{"formula": "interstitial oxygen near the interface between amorphous ZrO2 and the underlying amorphous Al2O3", "case": "d = 4.3 Å into a-ZrO2 (interface 1), coordination 1 O + 2 Zr for charge +2 and 3 Zr for charge -2", "xc": "HSE", "remark": "one site in one model; a metastable level; this method missed its lab check", "E(0/-1) − E_V, with E_V of amorphous ZrO2 [eV]": 2.62, "E_C − E_t (0/-1, a-ZrO2) [eV]": 2.45, "E(0/-1) − E_V, with E_V of amorphous Al2O3 [eV]": 2.65, "E_C − E_t (0/-1, a-Al2O3) [eV]": 2.79}
{"formula": "V_O with added H near the a-ZrO2/a-SiO2 interface", "case": "distance from interface 1 into the amorphous ZrO2: 0.3 Å", "xc": "TASK", "remark": "one site in one model; includes a wider rearrangement of the stack; its depth differs with its charge; the same calculation in HSE06 missed its lab check", "E(+1/-1) − E_V, with E_V of amorphous ZrO2 [eV]": 3.58}